At the PBEsol level, spinel iron chromium sulfide shows an E_form of -0.6 eV atom⁻¹. Measurements on it find a formation enthalpy of -566.8 kJ/mol (daubreelite, 298.15 K).
According to PBEsol, Ge11Sn [Cm] (remark: doubtful: it includes the strain energy of another functional's geometry) has an E_form of 0.0 eV atom⁻¹.
At the vdW-DF2 level, the platinum nickel hafnium silicide PtNi3HfSi [P3m1] (remark: doubtful: it includes the strain energy of another functional's geometry) shows an E_form of -0.3 eV atom⁻¹.
According to revPBE+D3(BJ), the potassium bismuth oxide KBiO2 [P4mm] has an E_form of -1.2 eV atom⁻¹.